DFT results

crystal	system	method	distance between the silver solute and its closest molybdenum neighbor [angstrom]	Bader charge of the silver solute [e]	volume of the Voronoi polyhedron around the Ag solute [Å^3]
Ag at the Σ3 (112)[1-10] symmetric tilt grain boundary of bcc Mo	preferred segregation site, areal solute density 1/0.73 nm⁻²	r2SCAN	2.71	-0.63	16.4